Simulation summary

[r2SCAN+rVV10 on rescaled rev-vdW-DF2 geometries] one Ge-for-Si substitution 4.4 Å deep in C54-type TiSi2(111) with Si termination, lattice parameters a < b < c (remark: the same calculation in rev-vdW-DF2 missed its lab check on pure metals; the clean surface is partly reconstructed): E_f(Ge_Si) with respect to solid Ge and Si = 0.28 eV
[BEEF-vdW on rescaled rev-vdW-DF2 geometries] Si in place of one Mo atom 1.1 Å below the Si-terminated tetragonal MoSi2(112) surface, Si displaced from the lattice site after relaxation (remark: the same calculation in rev-vdW-DF2 missed its lab check on pure metals; a host atom moved far off its site): E_f(Si_Mo) with respect to solid Si and Mo = 3.21 eV, segregation energy relative to the equivalent site 5.0 Å below the surface (negative if this site is favored) = -0.95 eV
[BEEF-vdW on rescaled rev-vdW-DF2 geometries] Sn in place of one Al atom 5.5 Å below the Al-terminated γ-TiAl(110) surface, indices of the four-atom cell (remark: the same calculation in rev-vdW-DF2 missed its lab check on pure metals): ΔE_sub for host + α-Sn(s) → Sn-substituted host + Al(s) = 0.45 eV
[BEEF-vdW on rescaled rev-vdW-DF2 geometries] Ni_Rh substitutional defect in the outermost plane of the stepped Rh(211) facet (remark: the same calculation in rev-vdW-DF2 missed its lab check on pure metals): substitutional formation energy referenced to ferromagnetic solid Ni and to solid Rh = -0.09 eV, segregation energy relative to the equivalent site 4.5 Å below the surface (negative if this site is favored) = -0.30 eV